Y2Zn2Ga intermetallic (space group Cmmm) was studied in r²SCAN, where its mean Bader charge (Y) equals 1.52 e, its mean Bader charge (Zn) equals -0.88 e and its mean Bader charge (Ga) equals -1.28 e.
Cs2TcCl5F (space group I4mm) was studied in r²SCAN+rVV10, where its mean Bader charge (Cs) equals 0.88 e, its mean Bader charge (Tc) equals 1.85 e, its mean Bader charge (Cl) equals -0.59 e and its mean Bader charge (F) equals -0.67 e.
Within r²SCAN, Ni4CuSb (space group C2/m) is found to have a mean Bader charge (Ni) of -0.08 e, a mean Bader charge (Cu) of 0.02 e and a mean Bader charge (Sb) of 0.30 e.
Sc3CoNi8 intermetallic (space group R3m) was studied in r²SCAN, where its mean Bader charge (Sc) equals 1.54 e, its mean Bader charge (Co) equals -0.04 e and its mean Bader charge (Ni) equals -0.57 e.
Within r²SCAN, SrZrPt2Zn2 intermetallic (space group P-3m1) is found to have a mean Bader charge (Sr) of 1.42 e, a mean Bader charge (Zr) of 1.74 e, a mean Bader charge (Pt) of -1.59 e and a mean Bader charge (Zn) of 0.01 e.
SrNi2Rh intermetallic (space group Pmmn) was studied in r²SCAN, where its mean Bader charge (Sr) equals 1.37 e, its mean Bader charge (Ni) equals -0.30 e and its mean Bader charge (Rh) equals -0.78 e.
Li4Cu3Cr3Sb2O16 (space group Cm) was studied in r²SCAN+U, where its mean Bader charge (Li) equals 0.89 e, its mean Bader charge (Cu) equals 1.37 e, its mean Bader charge (Cr) equals 1.93 e, its mean Bader charge (Sb) equals 3.03 e and its mean Bader charge (O) equals -1.22 e.
Within r²SCAN+rVV10, black elemental phosphorus (space group Cmce) is found to have a mean Bader charge (P) of 0.00 e.
Sr8Sb5At (space group I-4) was studied in r²SCAN+rVV10, where its mean Bader charge (Sr) equals 1.38 e, its mean Bader charge (Sb) equals -2.03 e and its mean Bader charge (At) equals -0.90 e.
Within r²SCAN+rVV10, NaGaTe2 (sodium gallium telluride) (space group I4/mcm) is found to have a mean Bader charge (Na) of 0.86 e, a mean Bader charge (Ga) of 0.70 e and a mean Bader charge (Te) of -0.78 e.
TlNpF5 (thallium neptunium fluoride) (space group Immm) was studied in r²SCAN+U, where its mean Bader charge (Tl) equals 0.93 e, its mean Bader charge (Np) equals 2.79 e and its mean Bader charge (F) equals -0.74 e.
Mg2ScCr3Se8 (magnesium scandium chromium selenide) (space group R-3m) was studied in r²SCAN, where its mean Bader charge (Mg) equals 1.65 e, its mean Bader charge (Sc) equals 1.82 e, its mean Bader charge (Cr) equals 1.31 e and its mean Bader charge (Se) equals -1.13 e.